When NaLiSb2Se4 (space group P21/m) (2 + 2 superlattice) is calculated with r²SCAN, the volume is 25.4 Å³/atom.

We ran HSE on a 2D slab of tungsten(IV) telluride and found that its electron affinity is 3.38 eV.

We ran MACE-MPA-0 (machine-learned potential) on a 2D slab of vanadium(IV) telluride (remark: doubtful: it includes the strain energy of another functional's geometry) and found that its formation energy is -0.31 eV/atom.

When a 2D slab of platinum(IV) selenide (double layer, interlayer rotation 180°, Se–Se eclipsed across the interface) is calculated with SevenNet-0+D3(BJ) (machine-learned potential), the binding energy of the two layers is 0.471 J/m².

We ran GGA-PBE on NaLiTaNbO<sub>6</sub> (space group R3) (1/1 SL) (remark: doubtful: it includes the strain energy of another functional's geometry) and found that its formation energy is -2.57 eV/atom.

We ran LDA on a 2D slab of B<sub>2</sub>S<sub>2</sub>Te and found that its density of states within about 0.2 eV of the Fermi level is 0.321 states/eV per atom.

When In<sub>2</sub>Al<sub>2</sub>SbAs<sub>2</sub>P (space group Pmm2) (2/2 SL) is calculated with SevenNet-0 (machine-learned potential), the formation energy is -0.30 eV/atom.

We ran SevenNet-l3i5 (machine-learned potential) on MnFe<sub>6</sub>Co (space group Amm2) and found that its shear modulus (Hill average) is 59.55 GPa, its Young's modulus (Hill average) is 163.8 GPa, its Poisson's ratio (Hill average) is 0.375, its longitudinal speed of sound in a polycrystal is 6.030 km/s, its transverse speed of sound in a polycrystal is 2.698 km/s and its elastic Debye temperature is 402.8 K.

We ran r²SCAN on CuAu-ordered Ga<sub>2</sub>AsP (space group P-4m2) (1/1 SL) and found that its volume is 21.7 Å³/atom.

When a 2D slab of GST-124 (two stacked monolayers, same orientation, tellurium above deeper-lying tellurium) is calculated with rev-vdW-DF2, the theoretical band gap is 0.00 eV.

We ran PBE+D3(BJ) on a sheet of TiSSe and found that its density of states within about 0.2 eV of the Fermi level is 0.259 states/eV per atom.

When RuPtNi<sub>2</sub>Ge<sub>4</sub> (space group Pm) is calculated with LDA, the density of states within about 0.4 eV of the Fermi level is 0.358 states/eV per atom.